Simulation summary

compound	system	theory	remark	result
Al(CH3)2Cp adsorbed on Al-terminated θ-CuAl2(001)	-	rev-vdW-DF2	-	minimum Al-Al bond length between adsorbate and surface 2.68 Å; nearest-neighbour Al_ads–Cu_surf distance 2.71 Å; nearest-neighbour C_ads–Al_surf distance 2.07 Å; largest Al-C bond length inside the adsorbate 2.15 Å; r$_{max}$(C–C), adsorbate-internal bonds 1.55 Å
Al(C$_{2}$H$_{5}$)$_{2}$F adsorbate on Al$_{3}$Ta(110), Al-terminated	-	rev-vdW-DF2	-	minimum Al-Al bond length between adsorbate and surface 2.62 Å; nearest-neighbour Al_ads–Ta_surf distance 2.82 Å; nearest-neighbour C_ads–Al_surf distance 2.19 Å; nearest-neighbour F_ads–Al_surf distance 1.88 Å; largest Al-C bond length inside the adsorbate 2.26 Å; intra-adsorbate C–C bond length 1.53 Å
AlMe3 adsorbed on bare RuAl(110)	coverage 1.00 per nm², intact	r²SCAN+rVV10	-	minimum Al_ads–Al_surf bond length 2.68 Å; shortest interfacial Al-Ru bond, adsorbate Al to substrate Ru 2.51 Å; shortest interfacial C-Ru bond, adsorbate C to substrate Ru 2.33 Å; maximum adsorption-induced Al–C bond length change 0.177 Å; maximum adsorption-induced C–H bond length change 0.019 Å
AlH(CH$_{3}$)$_{2}$I adsorbed at the Al-terminated γ-TiAl(110) surface	-	rev-vdW-DF2	an adsorbate has partly split; some starts fell apart, so it may be short-lived	minimum Al-Al bond length between adsorbate and surface 2.58 Å; nearest-neighbour Al_ads–Ti_surf distance 2.70 Å; nearest-neighbour C_ads–Al_surf distance 2.16 Å; nearest-neighbour H_ads–Ti_surf distance 1.89 Å; nearest-neighbour H_ads–Al_surf distance 1.95 Å; nearest-neighbour I_ads–Al_surf distance 2.82 Å